| Compound | Case | Method | Remark | Result |
|---|---|---|---|---|
| Mg_Al at the (112)[1-10] symmetric tilt grain boundary in θ-CuAl2 | one solute per 0.83 nm² of GB, occupying the Al site that is most compressed | DFT-r2SCAN | not checked against measurements | energy change on moving the solute from a substitutional site in bulk CuAl2 to the segregation site 0.08 eV |
| S substituting for Cu at the metastable form of the coincidence interface of Al-terminated θ-CuAl2(001) with N-terminated WC-type TaN(0001) | 1 solute per 1.08 nm², 3:15 surface unit cell match, twist angle 15°, TaN strain 0.1% and -3.7% | DFT-PBEsol | not checked against measurements; an idealized interface, with no sites tried inside the TaN; the clean interface may be only metastable; a lower structure may exist; the solute relaxes over 1 Å off that site | min E_seg vs. substitutional solute in bulk CuAl2 (E_seg < 0: segregation favored) -1.86 eV |